Q: What does r2SCAN shifted to the HSE06 gap give for orthorhombic LiSrN [Pnma]?
A: The long-wavelength limit of the optical refractive index n_∞ is 2.34, the optical dielectric constant is 5.49, the index of refraction n for 589 nm light is 2.67, the double refraction at long wavelengths is 0.039, the double refraction for 589 nm light is 0.134 and the direct-transition absorption onset at α = 1 × 10⁴ cm⁻¹ is 2.15 eV.

Q: What does r2SCAN+rVV10 shifted to the HSE06 gap give for Rb2CeBr4F2 [C2/m]?
A: The long-wavelength limit of the optical refractive index n_∞ is 1.80, the optical dielectric constant is 3.24, the index of refraction n for 589 nm light is 1.90, the double refraction at long wavelengths is 0.185, the double refraction for 589 nm light is 0.279 and the direct-transition absorption onset at α = 1 × 10⁴ cm⁻¹ is 2.60 eV.

Task: estimate the r2SCAN+rVV10 shifted to the HSE06 gap result for NaLi2VSe4 [I-42m].
Answer: long-wavelength limit of the optical refractive index n_∞ 2.49, optical dielectric constant 6.21, index of refraction n for 589 nm light 3.21, double refraction at long wavelengths 0.010, double refraction for 589 nm light 0.178 and direct-transition absorption onset at α = 1 × 10⁴ cm⁻¹ 2.18 eV

Task: estimate the r2SCAN+rVV10 shifted to the HSE06 gap result for triclinic C12H9BrCl2N2O4 [P-1].
Answer: long-wavelength limit of the optical refractive index n_∞ 1.77, optical dielectric constant 3.12, index of refraction n for 589 nm light 1.82, double refraction at long wavelengths 0.230, double refraction for 589 nm light 0.250 and Abbe coefficient 20